At the HSE06 on r2SCAN geometries level, an In atom (bonded to 5 O at 2.12 to 2.24 Å) in reduced-density amorphous InGaZnO4 (ρ = 4.75 g cm⁻³) (pristine structure from quench run 7) (remark: such values missed their lab check, which had only other elements; a learned potential made the glass) shows a quadrupole coupling C_Q of ¹¹⁵In of -156 MHz.